| compound | symmetry | case | theory | result |
|---|---|---|---|---|
| SrRuO4F | C2/m | - | HSE06 hybrid DFT | mean atomic volume 19.6 Å³ per atom |
| ScIn3AlN5 | R3m | +2% uniaxial strain along [1-100] | BLYP | calculated electronic band gap 0.68 eV |